First-principles data

the bands' velocities (r2SCAN, with PBEsol's spin-orbit correction) run on hexagonal Ta3C2N (P63/mmc), spin-orbit: if heavy finished: plasma frequency (r2SCAN, with any SOC correction) = 2.28 eV